Computed values

crystal  symmetry  system  functional  remark  result
tetragonal ordered Ge0.25Si0.75  P-4m2  point defect I_Ge, alloy with an ordered atomic arrangement  r2SCAN with HSE06 band edges  this method missed its lab check  (0/+1) thermodynamic transition level above the valence band edge 0.80 eV; (0/+1) thermodynamic transition level below the conduction band edge 0.12 eV
substitutional P on one Si site 4.4 Å below the Si-terminated (112) surface of tetragonal WSi2  -  -  RPBE on rescaled rev-vdW-DF2 geometries  the same calculation in rev-vdW-DF2 missed its lab check on pure metals  substitutional incorporation energy (P source: gaseous PH3 minus 3/2 H2, Si sink: crystalline Si) 0.24 eV
CHCHO adsorbed on Mo(111)  -  -  optB88-vdW//rev-vdW-DF2  the same calculation in rev-vdW-DF2 missed its lab check  formation energy relative to CH4(g), H2O(g) and H2(g) 0.86 eV
polar Pca2₁ phase of ZrO2 with 6.25 cat.% Ce  -  (001) film, εxx = εyy = +1%, single SQS cell (Zr30Ce2O64)  r2SCAN+rVV10  not checked against measurements  mean strain-clamped static permittivity, electronic plus ionic 27.5; out-of-plane static dielectric constant at fixed strain 29.6; mean optical dielectric constant 5.19; ε11^S (static, a = long axis) 23.0; static dielectric constant along b at fixed strain 29.9; εc at fixed strain (static, polar axis) 29.6